First-principles data

Cl-covered Si(001)-2×1, neutral Sb atom on Si's site, 2.36 nm² cell / r²SCAN+rVV10 / d_avg of the Sb–host bonds with Sb in atomic layer 6: 2.56 angstrom / mean length of the Sb atom's bonds to the host (in the ninth atomic layer): 2.55 Å / mean length of the Sb atom's bonds to the host (in the top atomic layer, without that site's Cl): 2.63 Å
clean InP(110) surface, reaction Sb (adatom) + P (top layer) → Sb (top layer) + P (adatom) (incorporation of an adatom), 1.47 nm² supercell / r²SCAN+rVV10 / mean length of the Sb atom's bonds to the host (as an adatom): 2.93 Å
H-covered Ge(001)-2×1, neutral Sb atom on Ge's site, 1.28 nm² cell / r²SCAN+rVV10 / mean bond distance from Sb in the top atomic layer to neighbouring host atoms: 2.65 angstrom / mean Sb–host bond length d_avg at a site in the second atomic layer: 2.65 angstrom / mean length of the Sb atom's bonds to the host (in the third atomic layer (between the dimer rows)): 2.66 Å / mean length of the Sb atom's bonds to the host (in the third atomic layer (under a dimer row)): 2.62 Å / mean length of the Sb atom's bonds to the host (in the fourth atomic layer (between the dimer rows)): 2.65 Å / mean length of the Sb atom's bonds to the host (in the fourth atomic layer (under a dimer row)): 2.60 Å